DFT results

HSE06 hybrid DFT run on C8H8N2O4S2 in No. 14 finished: calculated lowest direct bandgap = 3.98 eV, calculated E_g^SOC = 3.95 eV
HSE06 hybrid DFT run on KRa2BiO5 in No. 71 finished: calculated lowest direct bandgap = 2.68 eV, calculated E_g^SOC = 2.61 eV, calculated smallest direct gap including spin–orbit coupling (SOC) = 2.67 eV
HSE06 hybrid DFT run on RbSnAs in No. 186 finished: calculated lowest direct bandgap = 0.77 eV, calculated E_g^SOC = 0.71 eV, calculated smallest direct gap including spin–orbit coupling (SOC) = 0.74 eV
HSE06 hybrid DFT run on ZrAuIn in No. 216 finished: calculated lowest direct bandgap = 0.89 eV, calculated E_g^SOC = 0.58 eV, calculated smallest direct gap including spin–orbit coupling (SOC) = 0.85 eV
HSE06 hybrid DFT run on Ag3OsCl2F6 in No. 12 finished: calculated lowest direct bandgap = 2.07 eV
HSE06 hybrid DFT run on Cs2NaAs7 in No. 14 finished: calculated lowest direct bandgap = 2.16 eV, calculated E_g^SOC = 2.13 eV
HSE06 hybrid DFT run on BaBe2AsP in No. 107 finished: calculated lowest direct bandgap = 0.82 eV, calculated E_g^SOC = 0.63 eV
HSE06 hybrid DFT run on RbAsF4 in No. 4 finished: calculated lowest direct bandgap = 6.23 eV, calculated E_g^SOC = 6.19 eV
HSE06 hybrid DFT run on Yb(BH4)2 in Fddd finished: calculated lowest direct bandgap = 2.75 eV, calculated E_g^SOC = 2.14 eV, calculated smallest direct gap including spin–orbit coupling (SOC) = 2.14 eV
r2SCAN+U run on CrW3(PO4)6 in No. 1 finished: calculated lowest direct bandgap = 1.54 eV, calculated E_g^SOC = 1.46 eV
HSE06 hybrid DFT run on NaCoF6 in No. 166 finished: calculated lowest direct bandgap = 2.77 eV
HSE06 hybrid DFT run on K3Ac3NpO8 in No. 166 finished: calculated lowest direct bandgap = 2.91 eV
r2SCAN+rVV10 run on C2H6ClN5 in No. 19 finished: calculated lowest direct bandgap = 4.09 eV
HSE06 hybrid DFT run on Rb2BePo2 in No. 72 finished: calculated lowest direct bandgap = 2.39 eV, calculated E_g^SOC = 1.67 eV, calculated smallest direct gap including spin–orbit coupling (SOC) = 1.69 eV
HSE06 hybrid DFT run on PbMn2O6 in No. 162 finished: calculated lowest direct bandgap = 2.39 eV, calculated E_g^SOC = 2.23 eV
HSE06 hybrid DFT run on C6H6NO5P in No. 43 finished: calculated lowest direct bandgap = 4.72 eV, calculated E_g^SOC = 4.71 eV